{"formula": "As1 Ba1 Bi1 Ca2", "sg": "#99", "case": "valence-band holes", "xc": "HSE06+SOC", "Seebeck coefficient at 900 K and a carrier concentration of 1e+18 cm⁻³ [μV K⁻¹]": 683, "Seebeck coefficient at 900 K and a carrier concentration of 1e+19 cm⁻³ [μV K⁻¹]": 486, "Seebeck coefficient at 900 K and a carrier concentration of 1e+20 cm⁻³ [μV K⁻¹]": 292, "Seebeck coefficient at 900 K and a carrier concentration of 1e+21 cm⁻³ [μV K⁻¹]": 118}
{"formula": "ordered Mg₀.₅Zn₀.₅Te", "sg": "#156", "case": "mobile electrons", "xc": "HSE06+SOC", "Seebeck coefficient at 900 K and a carrier concentration of 1e+18 cm⁻³ [μV K⁻¹]": -403, "Seebeck coefficient at 900 K and a carrier concentration of 1e+19 cm⁻³ [μV K⁻¹]": -216, "Seebeck coefficient at 900 K and a carrier concentration of 1e+20 cm⁻³ [μV K⁻¹]": -96}
{"formula": "Ca1 F8 Mg2 Zn1", "sg": "#65", "case": "valence-band holes", "xc": "HSE06+SOC", "Seebeck coefficient at 900 K and a carrier concentration of 1e+18 cm⁻³ [μV K⁻¹]": 856, "Seebeck coefficient at 900 K and a carrier concentration of 1e+19 cm⁻³ [μV K⁻¹]": 658, "Seebeck coefficient at 900 K and a carrier concentration of 1e+20 cm⁻³ [μV K⁻¹]": 459, "Seebeck coefficient at 900 K and a carrier concentration of 1e+21 cm⁻³ [μV K⁻¹]": 260}
{"formula": "BaSF", "sg": "C2/m", "case": "electrons", "xc": "r²SCAN+SOC", "Seebeck coefficient at 900 K and a carrier concentration of 1e+18 cm⁻³ [μV K⁻¹]": -787, "Seebeck coefficient at 900 K and a carrier concentration of 1e+19 cm⁻³ [μV K⁻¹]": -589, "Seebeck coefficient at 900 K and a carrier concentration of 1e+20 cm⁻³ [μV K⁻¹]": -391, "Seebeck coefficient at 900 K and a carrier concentration of 1e+21 cm⁻³ [μV K⁻¹]": -194}